{"compound": "orthorhombic YSc", "space_group": "Pmma", "system": "(101) facet, outermost layer half a plane of Sc, subsurface Sc and, on the other side, outermost layer half a plane of Sc, subsurface Y", "method": "r2SCAN", "mean surface energy [J/m²]": 1.22, "mean tensile surface stress averaged over directions [N/m]": 0.5}
{"compound": "Er2Rh3Si", "space_group": "R-3m", "system": "(10-11) surface, ending in Rh over Er and, on the other side, ending in Er over Rh2Si", "method": "r2SCAN", "mean surface energy [J/m²]": 1.83, "mean tensile surface stress averaged over directions [N/m]": 3.0}
{"compound": "orthorhombic Sc5Rh2In4", "space_group": "Pbam", "system": "(110) facet, outermost layer In, subsurface In and Rh and, on the other side, outermost layer In, subsurface Sc", "method": "r2SCAN", "mean surface energy [J/m²]": 1.38, "mean tensile surface stress averaged over directions [N/m]": 0.9}
{"compound": "cubic TiNbFe4", "space_group": "F-43m", "system": "(110) facet, outermost layer 2 Fe, subsurface TiNbFe2 and, on the other side, outermost layer TiNbFe2, subsurface 2 Fe", "method": "r2SCAN", "mean surface energy [J/m²]": 2.66, "mean tensile surface stress averaged over directions [N/m]": 1.8}
{"compound": "monoclinic BaMg3Ge2", "space_group": "C2/m", "system": "(100) facet, outermost layer Mg, subsurface Ge and Ba and, on the other side, outermost layer Mg, subsurface Ge and BaMg", "method": "r2SCAN", "mean surface energy [J/m²]": 0.65, "mean tensile surface stress averaged over directions [N/m]": -0.1}
{"compound": "GdP5", "space_group": "P21/m", "system": "(010) surface, ending in GdP over P and, on the other side, ending in P over P, P and P", "method": "r2SCAN", "mean surface energy [J/m²]": 0.94, "mean tensile surface stress averaged over directions [N/m]": 1.2}
{"compound": "cubic Laves phase SrPd2", "system": "(111) facet, outermost layer Pd, subsurface Sr and, on the other side, outermost layer Sr, subsurface 3 Pd", "method": "r2SCAN", "mean surface energy [J/m²]": 1.05, "mean tensile surface stress averaged over directions [N/m]": 2.3}
{"compound": "tetragonal SrZn4Ge3", "space_group": "P4/mmm", "system": "(100) facet, outermost layer SrZn2Ge, subsurface Zn2Ge2 and, on the other side, outermost layer Zn2Ge2, subsurface SrZn2Ge", "method": "r2SCAN", "mean surface energy [J/m²]": 0.81, "mean tensile surface stress averaged over directions [N/m]": 1.5}